Calculated properties

[r²SCAN-L] Hf2TaS3Te3, Sb substituting for Te (site 2 of 3) in a sheet, 1 in 9: density of states within about 0.4 eV of the Fermi energy = 0.378 states/eV per atom
[r²SCAN] HfTi5AlC3 (R3m), Zr_Hf, 1-in-4 replacement: density of states within about 0.4 eV of the Fermi energy = 0.475 states/eV per atom
[r²SCAN+SOC] LaRhCuZn(11-20) surface (R3m), film thickness 4.3 Å (remark: doubtful): density of states within about 0.2 eV of the Fermi energy = 0.571 states/eV per atom
[HISS] Ti2Co2In(100) surface (P4/mbm), film thickness 10.5 Å (remark: doubtful: it includes the strain energy of another functional's geometry): γ_surf = 2.11 J/m^2
[r²SCANh] TaVO5 (Pmc21): theoretical largest E_g near the Fermi energy = 2.692 eV, theoretical E_LUMO − E_HOMO = 2.692 eV
[r²SCAN] LaFe2AlO6(100) surface (Imm2), film thickness 5.6 Å: largest single-site spin moment (m_max) = 3.915 μ_B
[MACE-MPA-0 (machine-learned potential)] Mn3Pd7 (C2/m) (remark: not the ground state): bulk modulus B = 139 GPa
[r²SCAN] Cd3HgSe2Te2 (Pm), Hg_Cd⁰ (site 3 of 3), 32-atom supercell, elemental reference states: E_form = 0.82 eV
[rVV10] La2OS2 (Ibam), La_i⁰, 30-atom host supercell: theoretical largest E_g near the Fermi energy = 1.206 eV, theoretical E_LUMO − E_HOMO = 0.000 eV
[LDA] Mg7In4Sn (P-3m1), Mg_In⁰ (site 1 of 2), 48-atom host supercell: density of states within about 0.4 eV of the Fermi energy = 0.354 states/eV per atom
[LDA] Ca2RuIr3Si4 (P-4m2), Y_Ca, 1-in-8 replacement (remark: doubtful: it includes the strain energy of another functional's geometry): substitutional energy = -0.80 eV
[LDA] PdSnSe3 (C2/m): theoretical largest E_g near the Fermi energy = 0.476 eV, theoretical E_LUMO − E_HOMO = 0.476 eV
[HSE] Hf3CuC(110) surface (Cmcm), film thickness 6.3 Å: density of states within about 0.2 eV of the Fermi energy = 0.479 states/eV per atom
[GGA-PBEsol] MgZrRh(100) surface (P4/nmm), film thickness 6.5 Å: theoretical E_g = 0.00 eV
[HSE] SrBiNO5 (P1), V_O⁰ (site 6 of 6), 32-atom host supercell: mean outward displacement of first-shell atoms from the defect site = -0.217 angstrom, largest atomic shift in the host crystal = 0.273 angstrom
[r²SCAN+SOC] TiMoC (I41md): average volume per atom = 12.9 Å3/atom
[r²SCAN] ordered Hf0.75Ti0.25P(11-20) surface (P3m1), film thickness 3.6 Å: γ_surf = 1.33 J/m^2
[r²SCAN] UWC2 (Pnma): density of states within about 0.4 eV of the Fermi energy = 0.934 states/eV per atom
[HSE] Ta6Co7(10-11) surface (R-3m), film thickness 4.1 Å: theoretical E_g = 0.00 eV
[HSE] In2Al4P5Sb (Cm), V_Al⁰ (site 2 of 4), 36-atom host supercell: theoretical E_LUMO − E_HOMO = 0.633 eV, total spin magnetic moment of the cell = 1 μ_B, largest single-site spin moment (m_max) = 0.335 μ_B
[MACE-MPA-0+D3(BJ) (machine-learned potential)] ScTeI (P3m1), V_Te⁰, 27-atom supercell, elemental reference states: E_form = 2.69 eV
[PET-OMat-S (machine-learned potential)] Sc3NiAl3Si2(10-10) surface (P-62m), film thickness 5.7 Å: γ_surf = 1.40 J/m^2
[r²SCAN] Cu2VS4 (P-42m): density of states within about 0.4 eV of the Fermi energy = 0.622 states/eV per atom
[r²SCAN+D3(BJ)] Be4B(100) surface (P4/nmm), film thickness 5.0 Å: density of states within about 0.2 eV of the Fermi energy = 0.224 states/eV per atom
[HISS] Sc3HfPd4 (R-3m): theoretical E_g = 0.00 eV
[PBEsol+DMFT] TiIrCoAl (F-43m), Mn_Ir, 1-in-8 replacement: maximum PM-phase persistent d-shell moment = 0.608 μ_B, max. d-shell μ_inst = 1.807 μ_B
[HSE12] Sc5FeZn4 (P4/mmm), (110) surface, 9.1 Å film: theoretical E_g = 0.00 eV
[BEEF-vdW] SrPt2ZnGe, (100)-oriented film, around 9 Å in thickness, indices relative to the ordered structure's axes (remark: doubtful): density of states within about 0.2 eV of the Fermi energy = 0.455 states/eV per atom
[r²SCAN+D3(BJ)-ATM] Mg2YBiO6 (R3), neutral Y vacancy, 40-atom cell, from the pure elements: E_form = 14.31 eV
[GGA-PBEsol] MnFePtNi (Imm2), Ni_Mn⁰, 32-atom host supercell: density of states within about 0.4 eV of the Fermi energy = 1.299 states/eV per atom, spin polarization P close to the Fermi level = -0.63 %, total spin magnetic moment of the cell = 4.163 μ_B, largest single-site spin moment (m_max) = 2.799 μ_B
[GGA-PBEsol] Zr3RuO (Cmcm): heat of formation = -1.36 eV atom⁻¹
[HSE] Zn4SSe3 (Cm), (010) surface, 5.9 Å film: E_vac − E_CBM = 3.32 eV